{"formula": "glassy InGaZnO₄", "case": "Ga atom (bonded to 4 O; 3.61 Å from the defect) at interstitial H (charge -1; as H on metal; nearest metals Zn at 1.6 Å, Zn at 1.7 Å, Zn at 3.0 Å, Ga at 3.1 Å and Zn at 3.2 Å)", "xc": "DFT (r2SCAN)", "remark": "such values missed their lab check; a learned potential made the glass; usually not the lowest form at this charge", "C_Q (e²qQ/h) of ⁷¹Ga [MHz]": -15.3, "EFG asymmetry parameter η": 0.30}